Calculated properties

According to HSE06 on r2SCAN geometries, a Zn atom (neighbours O at 1.93, 1.94, 1.96 and 1.99 Å; nearest metal Ga at 3.02 Å; 4.93 Å from the defect) at an O vacancy (charge +1; the missing O was bonded to 2 Ga and 2 Zn; nearest metals Ga at 2.2 Å, Ga at 2.3 Å, Zn at 2.4 Å, Zn at 2.6 Å and Ga at 3.5 Å) in amorphous Ga-Zn-O with Ga:Zn = 2:1 (remark: a learned potential made the glass; this form is never the stable one in HSE06) has a local s spin magnetization inside the PAW sphere of 0.002 electrons, an α minus β p-electron population in the atom's PAW sphere of 0.002 electrons and a d contribution to the atomic spin moment inside the PAW sphere of 0.001 electrons. At the r2SCAN level, a Ga atom (neighbours O at 1.81, 1.83, 1.84 and 2.02 Å; nearest metal Ga at 2.88 Å; 4.67 Å from the defect) at an O vacancy holding one H (charge 0; as H on metal; the missing O was bonded to 3 Ga; nearest metals Ga at 1.8 Å, Ga at 2.0 Å, Ga at 2.6 Å, Ga at 2.7 Å and Ga at 3.0 Å) in amorphous Ga₂O₃ (a-Ga₂O₃) (remark: a learned potential made the glass; it may ionize in a larger cell; this form is never the stable one in HSE06) shows a local s spin magnetization inside the PAW sphere of 0.009 electrons, an α minus β p-electron population in the atom's PAW sphere of 0.008 electrons and a d contribution to the atomic spin moment inside the PAW sphere of 0.003 electrons. At the HSE06 on r2SCAN geometries level, an O atom (neighbours Zn at 1.99 Å (which has 4 O), In at 2.03 Å (4 O), In at 2.33 Å (4 O), In at 2.38 Å (6 O); 3.02 Å from the defect) at an O vacancy (charge +1; the missing O was bonded to 3 In; nearest metals In at 2.1 Å, In at 2.3 Å, In at 3.0 Å, Zn at 3.4 Å and Zn at 3.4 Å) in amorphous In-Ga-Zn-O (In:Ga:Zn = 3:1:2) (remark: a learned potential made the glass; it may ionize in a larger cell; this form is never the stable one in HSE06) shows a local s spin magnetization inside the PAW sphere of 0.011 electrons and an α minus β p-electron population in the atom's PAW sphere of 0.089 electrons. According to r2SCAN, an H atom (neighbours Ga at 1.77 Å (which has 3 O), In at 1.84 Å (5 O), In at 2.44 Å (5 O); nearest O at 2.32 and 2.41 Å) at an O vacancy holding one H (charge 0; as H on metal; the missing O was bonded to 3 In and 1 Ga; nearest metals Ga at 1.7 Å, In at 2.0 Å, In at 2.3 Å, In at 2.5 Å and Ga at 3.4 Å) in amorphous InGaZnO₄ (a-InGaZnO₄) (remark: a learned potential made the glass; this form is never the stable one in HSE06) has a local s spin magnetization inside the PAW sphere of 0.002 electrons. At the r2SCAN level, an O atom (neighbours Zn at 1.85 Å (which has 3 O), In at 2.06 Å (4 O), In at 2.10 Å (6 O); 3.24 Å from the defect) at an O vacancy holding one H (charge 0; as H on metal; the missing O was bonded to 1 In and 2 Ga; nearest metals In at 2.0 Å, Zn at 2.2 Å, In at 3.1 Å, Ga at 3.2 Å and Ga at 3.2 Å) in amorphous In-Ga-Zn-O (In:Ga:Zn = 2:3:1) (remark: a learned potential made the glass; this form is never the stable one in HSE06) shows a local s spin magnetization inside the PAW sphere of 0.007 electrons and an α minus β p-electron population in the atom's PAW sphere of 0.050 electrons. At the LAK on r2SCAN geometries level, an In atom (neighbours O at 2.12, 2.14, 2.22, 2.28 and 2.32 Å; nearest metal Zn at 2.93 Å; 2.12 Å from the defect) with the most spin in its sphere at an O vacancy (charge +1; the missing O was bonded to 2 In and 2 Zn; nearest metals Zn at 2.0 Å, In at 2.1 Å, In at 2.3 Å, Zn at 2.5 Å and In at 3.2 Å) in amorphous In-Ga-Zn-O (In:Ga:Zn = 1:1:2) (remark: a learned potential made the glass; this form is never the stable one in HSE06) shows a local s spin magnetization inside the PAW sphere of 0.059 electrons, an α minus β p-electron population in the atom's PAW sphere of 0.041 electrons and a d contribution to the atomic spin moment inside the PAW sphere of 0.004 electrons. According to r2SCAN, a Ga atom (neighbours O at 1.81, 1.81, 1.85 and 1.86 Å; nearest metal Zn at 2.86 Å; 4.75 Å from the defect) at an O vacancy (charge +1; the missing O was bonded to 1 Ga and 2 Zn; nearest metals Ga at 1.8 Å, Zn at 2.1 Å, Zn at 2.2 Å, Ga at 2.9 Å and Ga at 3.3 Å) in amorphous Ga-Zn-O with Ga:Zn = 1:1 (remark: a learned potential made the glass; this form is never the stable one in HSE06) has a local s spin magnetization inside the PAW sphere of 0.006 electrons, an α minus β p-electron population in the atom's PAW sphere of 0.008 electrons and a d contribution to the atomic spin moment inside the PAW sphere of 0.002 electrons. According to LAK on r2SCAN geometries, a Zn atom (neighbours O at 2.06, 2.07, 2.07, 2.11 and 2.23 Å; nearest metal Zn at 2.81 Å; 4.23 Å from the defect) at an O vacancy (charge +1; the missing O was bonded to 3 In; nearest metals In at 2.0 Å, In at 2.0 Å, In at 2.2 Å, Zn at 3.2 Å and Zn at 3.2 Å) in amorphous In-Zn-O with In:Zn = 1:5 (remark: a learned potential made the glass; it may ionize in a larger cell; this form is never the stable one in HSE06) has a local s spin magnetization inside the PAW sphere of 0.002 electrons, an α minus β p-electron population in the atom's PAW sphere of 0.002 electrons and a d contribution to the atomic spin moment inside the PAW sphere of 0.002 electrons. According to LAK on r2SCAN geometries, a Zn atom (neighbours O at 1.94, 1.96 and 2.05 Å; nearest metal Zn at 2.81 Å; 1.9 Å from the defect) with the most spin in its sphere at an O vacancy holding one H (charge 0; as H on metal; the missing O was bonded to 1 In, 1 Ga and 2 Zn; nearest metals Zn at 1.7 Å, Zn at 1.9 Å, Ga at 2.2 Å, In at 2.3 Å and Zn at 2.8 Å) in amorphous In-Ga-Zn-O (In:Ga:Zn = 1:3:6) (remark: a learned potential made the glass; it may ionize in a larger cell; this form is never the stable one in HSE06) has a local s spin magnetization inside the PAW sphere of 0.083 electrons, an α minus β p-electron population in the atom's PAW sphere of 0.059 electrons and a d contribution to the atomic spin moment inside the PAW sphere of -0.005 electrons. According to r2SCAN, a Zn atom (neighbours O at 1.95, 1.99, 2.04 and 2.44 Å; nearest metal Zn at 2.97 Å; 1.84 Å from the defect) at an O vacancy (charge +1; the missing O was bonded to 4 Zn; nearest metals Zn at 1.8 Å, Zn at 1.8 Å, Zn at 1.9 Å, Zn at 2.1 Å and Ga at 3.4 Å) in amorphous In-Ga-Zn oxide (In:Ga:Zn = 5:1:6) (remark: a learned potential made the glass; it may ionize in a larger cell; this form is never the stable one in HSE06) has a local s spin magnetization inside the PAW sphere of 0.031 electrons, an α minus β p-electron population in the atom's PAW sphere of 0.031 electrons and a d contribution to the atomic spin moment inside the PAW sphere of 0.007 electrons. According to HSE06 on r2SCAN geometries, a Ga atom (neighbours O at 1.82, 1.83 and 1.93 Å; nearest metal Ga at 2.89 Å; 1.74 Å from the defect) with the most spin in its sphere at an O vacancy (charge +1; the missing O was bonded to 3 Ga; nearest metals Ga at 1.7 Å, Ga at 1.9 Å, Ga at 2.6 Å, Zn at 3.4 Å and Ga at 3.4 Å) in amorphous In-Ga-Zn-O (In:Ga:Zn = 1:4:1) (remark: a learned potential made the glass; this form is never the stable one in HSE06) has a local s spin magnetization inside the PAW sphere of 0.074 electrons, an α minus β p-electron population in the atom's PAW sphere of 0.099 electrons and a d contribution to the atomic spin moment inside the PAW sphere of 0.012 electrons. At the LAK on r2SCAN geometries level, an In atom (neighbours O at 2.03, 2.09, 2.09 and 2.24 Å; nearest metal In at 3.15 Å; 2.23 Å from the defect) at an O vacancy (charge +1; the missing O was bonded to 3 In and 1 Zn; nearest metals In at 2.2 Å, In at 2.2 Å, Zn at 2.7 Å, In at 2.8 Å and Zn at 3.7 Å) in amorphous In-Ga-Zn-O (In:Ga:Zn = 10:1:1) (remark: a learned potential made the glass; this form is never the stable one in HSE06) shows a local s spin magnetization inside the PAW sphere of 0.007 electrons, an α minus β p-electron population in the atom's PAW sphere of 0.010 electrons and a d contribution to the atomic spin moment inside the PAW sphere of 0.007 electrons. According to HSE06 on r2SCAN geometries, an O atom (neighbours Zn at 1.97 Å (which has 4 O), In at 2.17 Å (6 O), In at 2.18 Å (6 O), In at 2.25 Å (6 O); 2.49 Å from the defect) with the most spin in its sphere at interstitial H (charge 0; as H on metal; nearest metals Zn at 1.7 Å, In at 1.9 Å, In at 3.4 Å, In at 3.5 Å and Zn at 3.6 Å) in amorphous In-Ga-Zn-O (In:Ga:Zn = 3:1:1) (remark: a learned potential made the glass; the structure isn't a minimum in HSE06; this form is never the stable one in HSE06) has a local s spin magnetization inside the PAW sphere of 0.006 electrons and an α minus β p-electron population in the atom's PAW sphere of 0.239 electrons. According to LAK on r2SCAN geometries, an O atom (neighbours Ga at 1.80 Å (which has 4 O), Ga at 2.08 Å (5 O), In at 2.14 Å (4 O); 3.62 Å from the defect) at an O vacancy holding one H (charge 0; as H on metal; the missing O was bonded to 2 In and 1 Ga; nearest metals Ga at 1.8 Å, In at 2.3 Å, In at 2.6 Å, In at 3.7 Å and In at 3.7 Å) in amorphous In-Ga-O with In:Ga = 1:1 (remark: a learned potential made the glass; it may ionize in a larger cell; this form is never the stable one in HSE06) has a local s spin magnetization inside the PAW sphere of 0.011 electrons and an α minus β p-electron population in the atom's PAW sphere of 0.075 electrons. According to r2SCAN, an In atom (neighbours O at 2.08, 2.11, 2.17, 2.23, 2.39 and 2.54 Å; nearest metal In at 3.22 Å; 6.06 Å from the defect) at an O vacancy (charge +1; the missing O was bonded to 3 In and 2 Zn; nearest metals In at 2.4 Å, Zn at 2.4 Å, In at 2.5 Å, Zn at 2.5 Å and In at 2.6 Å) in amorphous In-Ga-Zn-O (In:Ga:Zn = 4:1:1) (remark: a learned potential made the glass; it may ionize in a larger cell; this form is never the stable one in HSE06) has a local s spin magnetization inside the PAW sphere of 0.004 electrons, an α minus β p-electron population in the atom's PAW sphere of 0.001 electrons and a d contribution to the atomic spin moment inside the PAW sphere of 0.001 electrons. According to r2SCAN, a Zn atom (neighbours O at 1.96, 1.96, 2.02 and 2.06 Å; nearest metal Zn at 2.79 Å; 4.03 Å from the defect) at an O vacancy (charge +1; the missing O was bonded to 2 Ga and 1 Zn; nearest metals Zn at 1.8 Å, Ga at 1.9 Å, Ga at 2.3 Å, Zn at 2.8 Å and Ga at 3.4 Å) in amorphous Ga-Zn oxide (Ga:Zn = 1:2) (remark: a learned potential made the glass; it may ionize in a larger cell; this form is never the stable one in HSE06) has a local s spin magnetization inside the PAW sphere of 0.005 electrons, an α minus β p-electron population in the atom's PAW sphere of 0.002 electrons and a d contribution to the atomic spin moment inside the PAW sphere of 0.003 electrons. At the LAK on r2SCAN geometries level, an O atom (neighbours Zn at 2.09 Å (which has 4 O), In at 2.14 Å (3 O), In at 2.18 Å (6 O), In at 2.26 Å (6 O); 3.02 Å from the defect) at an O vacancy (charge +1; the missing O was bonded to 3 In; nearest metals In at 2.0 Å, In at 2.1 Å, In at 2.9 Å, In at 3.2 Å and In at 3.7 Å) in amorphous In-Zn-O with In:Zn = 2:1 (remark: a learned potential made the glass; it may ionize in a larger cell; this form is never the stable one in HSE06) shows a local s spin magnetization inside the PAW sphere of 0.006 electrons and an α minus β p-electron population in the atom's PAW sphere of 0.041 electrons. At the r2SCAN level, an In atom (neighbours O at 2.06, 2.10, 2.12, 2.27 and 2.42 Å; nearest metal In at 3.24 Å; 2.0 Å from the defect) at an O vacancy (charge +1; the missing O was bonded to 3 In; nearest metals In at 1.9 Å, In at 2.0 Å, In at 2.1 Å, In at 3.5 Å and In at 3.8 Å) in amorphous In-Zn-O with In:Zn = 5:1 (remark: a learned potential made the glass; it may ionize in a larger cell; this form is never the stable one in HSE06) shows a local s spin magnetization inside the PAW sphere of 0.032 electrons, an α minus β p-electron population in the atom's PAW sphere of 0.022 electrons and a d contribution to the atomic spin moment inside the PAW sphere of 0.008 electrons. At the r2SCAN level, an In atom (neighbours O at 2.13, 2.13, 2.17, 2.17 and 2.21 Å; nearest metal Ga at 3.00 Å; 2.38 Å from the defect) at an O vacancy (charge +1; the missing O was bonded to 2 In and 2 Zn; nearest metals Zn at 1.9 Å, Zn at 2.0 Å, In at 2.4 Å, In at 2.5 Å and Ga at 3.3 Å) in amorphous In-Ga-Zn-O (In:Ga:Zn = 2:1:1) (remark: a learned potential made the glass; it may ionize in a larger cell; this form is never the stable one in HSE06) shows a local s spin magnetization inside the PAW sphere of 0.015 electrons, an α minus β p-electron population in the atom's PAW sphere of 0.010 electrons and a d contribution to the atomic spin moment inside the PAW sphere of 0.004 electrons. According to LAK on r2SCAN geometries, an O atom (neighbours Ga at 1.84 Å (which has 4 O), Ga at 1.85 Å (4 O), Ga at 1.93 Å (3 O); 3.67 Å from the defect) at an O vacancy (charge +1; the missing O was bonded to 3 Ga; nearest metals Ga at 1.8 Å, Ga at 2.1 Å, Ga at 2.6 Å, Ga at 3.1 Å and Ga at 3.1 Å) in amorphous Ga-Zn-O with Ga:Zn = 5:1 (remark: a learned potential made the glass; this form is never the stable one in HSE06) has a local s spin magnetization inside the PAW sphere of 0.006 electrons and an α minus β p-electron population in the atom's PAW sphere of 0.041 electrons. According to LAK on r2SCAN geometries, an In atom (neighbours O at 2.08, 2.10, 2.15, 2.16 and 2.18 Å; nearest metal In at 3.04 Å; 2.23 Å from the defect) at an O vacancy (charge +1; the missing O was bonded to 2 In, 1 Ga and 1 Zn; nearest metals Zn at 2.1 Å, In at 2.2 Å, In at 2.3 Å, Ga at 2.5 Å and In at 3.3 Å) in amorphous In-Ga-Zn oxide (In:Ga:Zn = 1:2:1) (remark: a learned potential made the glass; this form is never the stable one in HSE06) has a local s spin magnetization inside the PAW sphere of 0.008 electrons, an α minus β p-electron population in the atom's PAW sphere of 0.005 electrons and a d contribution to the atomic spin moment inside the PAW sphere of 0.004 electrons. At the LAK on r2SCAN geometries level, a Zn atom (neighbours O at 1.93, 1.94 and 2.12 Å; nearest metal In at 2.98 Å; 1.89 Å from the defect) at an O vacancy (charge +1; the missing O was bonded to 2 In, 1 Ga and 1 Zn; nearest metals Ga at 1.8 Å, Zn at 1.9 Å, In at 2.7 Å, In at 2.8 Å and Zn at 3.3 Å) in amorphous In-Ga-Zn-O (In:Ga:Zn = 2:1:2) (remark: a learned potential made the glass; this form is never the stable one in HSE06) shows a local s spin magnetization inside the PAW sphere of 0.050 electrons, an α minus β p-electron population in the atom's PAW sphere of 0.046 electrons and a d contribution to the atomic spin moment inside the PAW sphere of 0.004 electrons. According to HSE06 on r2SCAN geometries, an O atom (neighbours Ga at 1.85 Å (which has 3 O), Zn at 1.97 Å (4 O), Zn at 2.03 Å (4 O), Zn at 2.04 Å (4 O); 2.83 Å from the defect) at an O vacancy (charge +1; the missing O was bonded to 1 Ga and 2 Zn; nearest metals Ga at 1.7 Å, Zn at 1.9 Å, Zn at 2.0 Å, Ga at 3.1 Å and Zn at 3.2 Å) in amorphous Ga-Zn oxide (Ga:Zn = 1:5) (remark: a learned potential made the glass; this form is never the stable one in HSE06) has a local s spin magnetization inside the PAW sphere of 0.005 electrons and an α minus β p-electron population in the atom's PAW sphere of 0.046 electrons. According to r2SCAN, a Ga atom (neighbours O at 1.88, 1.89, 1.90, 1.95 and 2.01 Å; nearest metal Ga at 2.83 Å; 4.64 Å from the defect) at interstitial H (charge 0; as a hydroxyl; nearest metals Ga at 2.1 Å, Ga at 2.4 Å, In at 2.7 Å, Ga at 2.7 Å and Ga at 3.3 Å) in amorphous In-Ga-O with In:Ga = 1:5 (remark: a learned potential made the glass; this form is never the stable one in HSE06) has a local s spin magnetization inside the PAW sphere of 0.005 electrons, an α minus β p-electron population in the atom's PAW sphere of 0.004 electrons and a d contribution to the atomic spin moment inside the PAW sphere of 0.002 electrons. According to LAK on r2SCAN geometries, an O atom (neighbours Ga at 1.81 Å (which has 3 O), Zn at 1.99 Å (4 O), In at 2.11 Å (6 O); 2.96 Å from the defect) at an O vacancy (charge +1; the missing O was bonded to 1 Ga and 2 Zn; nearest metals Zn at 1.8 Å, Ga at 1.9 Å, Zn at 2.3 Å, Zn at 3.5 Å and Zn at 3.6 Å) in amorphous In-Ga-Zn-O (In:Ga:Zn = 1:1:4) (remark: a learned potential made the glass; this form is never the stable one in HSE06) has a local s spin magnetization inside the PAW sphere of 0.007 electrons and an α minus β p-electron population in the atom's PAW sphere of 0.091 electrons. According to r2SCAN, an In atom (neighbours O at 2.08, 2.12, 2.13, 2.27, 2.34 and 2.38 Å; H at 2.12 Å; nearest metal Ga at 3.07 Å; 2.12 Å from the defect) at interstitial H (charge 0; as H on metal; nearest metals In at 2.1 Å, Ga at 2.7 Å, In at 2.8 Å, In at 3.2 Å and Ga at 3.2 Å) in amorphous In-Ga-O with In:Ga = 2:1 (remark: a learned potential made the glass; the structure isn't a minimum in HSE06; this form is never the stable one in HSE06) has a local s spin magnetization inside the PAW sphere of -0.007 electrons, an α minus β p-electron population in the atom's PAW sphere of 0.001 electrons and a d contribution to the atomic spin moment inside the PAW sphere of 0.010 electrons. At the LAK on r2SCAN geometries level, an In atom (neighbours O at 2.07, 2.09, 2.16, 2.21 and 2.34 Å; nearest metal Zn at 3.21 Å; 2.28 Å from the defect) at an O vacancy (charge +1; the missing O was bonded to 2 In and 2 Zn; nearest metals In at 1.8 Å, In at 2.3 Å, Zn at 2.5 Å, Zn at 2.9 Å and Zn at 2.9 Å) in amorphous In-Zn-O with In:Zn = 1:3 (remark: a learned potential made the glass; it may ionize in a larger cell; this form is never the stable one in HSE06) shows a local s spin magnetization inside the PAW sphere of 0.013 electrons, an α minus β p-electron population in the atom's PAW sphere of 0.005 electrons and a d contribution to the atomic spin moment inside the PAW sphere of 0.003 electrons. At the LAK on r2SCAN geometries level, a Ga atom (neighbours O at 1.79, 1.84 and 1.91 Å; nearest metal Ga at 2.85 Å; 1.88 Å from the defect) with the most spin in its sphere at an O vacancy (charge +1; the missing O was bonded to 2 Ga; nearest metals Ga at 1.7 Å, Ga at 1.9 Å, Ga at 2.6 Å, In at 3.3 Å and In at 3.6 Å) in amorphous In-Ga-O with In:Ga = 1:2 (remark: a learned potential made the glass; this form is never the stable one in HSE06) shows a local s spin magnetization inside the PAW sphere of 0.061 electrons, an α minus β p-electron population in the atom's PAW sphere of 0.093 electrons and a d contribution to the atomic spin moment inside the PAW sphere of 0.011 electrons. According to LAK on r2SCAN geometries, an In atom (neighbours O at 2.09, 2.09, 2.10 and 2.14 Å; nearest metal In at 3.01 Å; 2.12 Å from the defect) at an O vacancy (charge +1; the missing O was bonded to 4 In; nearest metals In at 1.9 Å, In at 2.1 Å, In at 2.1 Å, In at 2.5 Å and Zn at 3.2 Å) in amorphous In-Ga-Zn-O (In:Ga:Zn = 5:1:3) (remark: a learned potential made the glass; the structure isn't a minimum in HSE06; it may ionize in a larger cell; this form is never the stable one in HSE06) has a local s spin magnetization inside the PAW sphere of 0.017 electrons, an α minus β p-electron population in the atom's PAW sphere of 0.026 electrons and a d contribution to the atomic spin moment inside the PAW sphere of 0.010 electrons.